{"compound": "WTa₃N₂", "space_group": "Imm2, orthorhombic", "method": "PBEsol", "N(E) within ~0.2 eV of EF [states/eV per atom]": 0.397}
{"compound": "Cu3ZnO4", "space_group": "Pmm2", "method": "vdW-DF-cx", "N(E) within ~0.2 eV of EF [states/eV per atom]": 0.599}
{"compound": "NaKNbSe₂", "space_group": "P3m1, trigonal", "method": "PBEsol", "N(E) within ~0.2 eV of EF [states/eV per atom]": 0.514}
{"compound": "TiTaRu₂", "space_group": "P4/mmm, tetragonal", "system": "-1% uniaxial strain parallel to [001]", "method": "PBE", "N(E) within ~0.2 eV of EF [states/eV per atom]": 0.826, "average band velocity magnitude at EF [10⁵ m/s]": 2.878, "ΔE vs. the undeformed cell [meV per atom]": 0.215, "uniaxial stress σ (positive in tension) [GPa]": -0.632}
{"compound": "Tl₂CO", "space_group": "P3m1, trigonal", "system": "using the In₂CO cell parameters", "method": "PBE", "N(E) within ~0.2 eV of EF [states/eV per atom]": 0.197, "average band velocity magnitude at EF [10⁵ m/s]": 5.001}
{"compound": "Cu₂BiSb", "space_group": "P6̄m2, hexagonal", "system": "(0001) biaxial strain, ε = -1%", "method": "BLYP", "N(E) within ~0.2 eV of EF [states/eV per atom]": 0.458, "average band velocity magnitude at EF [10⁵ m/s]": 7.488, "ΔE vs. the undeformed cell [meV per atom]": 1.503, "⟨σ∥⟩ (tension positive) [GPa]": -1.047}
{"compound": "MgCu2-type SrAl₂", "space_group": "Fd3̄m, cubic", "method": "optB88-vdW", "remark": "doubtful", "N(E) within ~0.2 eV of EF [states/eV per atom]": 0.524}
{"compound": "WMoTe4", "system": "sheet, -1.5% biaxial strain in its plane", "method": "PBE", "remark": "doubtful", "N(E) within ~0.2 eV of EF [states/eV per atom]": 0.208}
{"compound": "HfTaC₂", "space_group": "R3̄m, rhombohedral", "method": "PBE", "N(E) within ~0.2 eV of EF [states/eV per atom]": 0.277, "average band velocity magnitude at EF [10⁵ m/s]": 7.512}
{"compound": "CoNi₃GeSi₃", "space_group": "Pm, monoclinic", "system": "(001) biaxial strain, ε = +2%", "method": "PBE", "remark": "doubtful: the average over energy may be far from the value at the Fermi level itself, and can even change the other way", "N(E) within ~0.2 eV of EF [states/eV per atom]": 0.300}
{"compound": "In2Ga2N3As", "space_group": "P3m1", "method": "optB88-vdW", "remark": "doubtful: the k-mesh, or the interpolation on it, may be too coarse", "N(E) within ~0.2 eV of EF [states/eV per atom]": 0.186}
{"compound": "TiTaMo", "space_group": "Imma, orthorhombic", "method": "PBEsol", "N(E) within ~0.2 eV of EF [states/eV per atom]": 0.849}
{"compound": "PbZnTe₂", "space_group": "R3̄m, rhombohedral", "system": "at 1 GPa", "method": "LDA", "N(E) within ~0.2 eV of EF [states/eV per atom]": 0.193, "average band velocity magnitude at EF [10⁵ m/s]": 6.251}
{"compound": "FeIrNi₂", "space_group": "Pmm2, orthorhombic", "system": "at 12 GPa", "method": "PW91", "N(E) within ~0.2 eV of EF [states/eV per atom]": 1.281, "electron spin polarization in an energy window around EF [%]": -9.97, "maximum local spin moment [μ_B]": 2.628}
{"compound": "auricupride (Cu₃Au)", "method": "AM05", "N(E) within ~0.2 eV of EF [states/eV per atom]": 0.293, "average band velocity magnitude at EF [10⁵ m/s]": 8.485, "G_Hill [GPa]": 61.43, "aggregate Young's modulus Y (VRH) [GPa]": 165.1, "elastic modulus C11 [GPa]": 219.7, "elastic modulus C12 [GPa]": 155.1, "experimental value": "C11 187 GPa (L1_2, single crystal, 298 K), C12 135 GPa (L1_2, single crystal, 298 K); Cu3Au (fcc, Fm-3m): Young's modulus 114.74 GPa (polycrystal)"}
{"compound": "ordered Ta₀.₅Nb₀.₅C", "space_group": "R3̄m, rhombohedral", "system": "(0001) biaxial strain, ε = +2.4%", "method": "PBEsol+SOC", "N(E) within ~0.2 eV of EF [states/eV per atom]": 0.365, "average band velocity magnitude at EF [10⁵ m/s]": 6.957}